First-principles data

Formula	Case	Functional	Bader charge of F (ground state) [e]	Bader charge of F (with the core hole, counting its charge) [e]	Adsorbate's gain of Bader electrons with the core hole (which overstates the charge transfer)	Range of the initial-state F 1s shifts over the like atoms (highest less lowest) [eV]
β-Si3N4(0001) with 6.0 NH2 and 6.0 NH per nm²	F atom (bonded to Si; F-Si 1.59 Å; one of 2 alike) of intact adsorbed SiF4, coverage 0.67 per nm²	r²SCAN on r²SCAN+rVV10 geometries	-0.84	0.01	0.11	0.06